Calculated properties

Ni3ZrGe2Si2 [Pm], under +3.6% shear between [010] and [100]
functional: DFT (r2SCAN)
mean distance to the closest neighbouring atom: 2.351 Å
minimum distance from Ni to its nearest neighbors: 2.222 Å
d_max from Ni to its first coordination shell: 2.951 Å